one Se atom on a suspended h-BN monolayer with an SW defect, two-sided asymmetry of the relaxed defect, with one side defined as upper | transition-state theory on rev-vdW-DF2 on r²SCAN+rVV10 geometries (remark: not checked against measurements; bonds of the sheet break open; new bonds form within the sheet; a lower site may be missing; the atom heals the defect; the atom probably desorbs more easily than it passes; rough, by a factor of ten or more; no tunnelling) | log10 k in s⁻¹ for penetration from the landing site, arrival from above, 25 °C -49.1 | log10 k in s⁻¹ for penetration from the landing site, arrival from above, 400 °C -15.0
one Se atom on free-standing graphene with a divacancy rebuilt as three pentagons and three heptagons | transition-state theory on RPBE-D3(0) on r²SCAN+rVV10 geometries (remark: not checked against measurements; bonds of the sheet break open; the atom probably desorbs more easily than it passes; rough, by a factor of ten or more; no tunnelling) | decimal logarithm of the 25 °C crossing rate in s⁻¹ over the through-sheet barrier from the as-landed state -71.6 | decimal logarithm of the 400 °C crossing rate in s⁻¹ over the through-sheet barrier from the as-landed state -25.4
one Cl atom on free-standing graphene with a divacancy | transition-state theory on RPBE-D3(0) on r²SCAN+rVV10 geometries (remark: not checked against measurements; bonds of the sheet break open; rough, by a factor of ten or more; no tunnelling) | decimal logarithm of the 25 °C crossing rate in s⁻¹ over the through-sheet barrier from the as-landed state -27.9 | decimal logarithm of the 400 °C crossing rate in s⁻¹ over the through-sheet barrier from the as-landed state -5.6
atomic nitrogen (one atom) on freestanding 1L 1H-WS2 with one vacancy in the top S sublayer | transition-state theory on rev-vdW-DF2 on r²SCAN+rVV10 geometries (remark: not checked against measurements; a lower path may be missing; the atom probably desorbs more easily than it passes; rough, by a factor of ten or more; no tunnelling) | log10 k in s⁻¹ for penetration from the landing site, arrival from above, 25 °C -111.1 | log10 k in s⁻¹ for penetration from the landing site, arrival from above, 400 °C -41.8